Computed values

- W$_2$MoS$_6$ (tungsten molybdenum sulfide) (P$\bar{6}$m2): r²SCAN+rVV10 shifted to the HSE06 gap ordinary index n$_o$ at 589 nm (E ⊥ c) 4.40, n$_c$(589 nm) 2.96
- CaLa$_3$S$_4$ (calcium lanthanum sulfide) (Pm$\bar{3}$m): r²SCAN+rVV10 absorptive part of the interband relative permittivity at 3 eV 1.5, absorptive part of the interband relative permittivity at 5 eV 3.6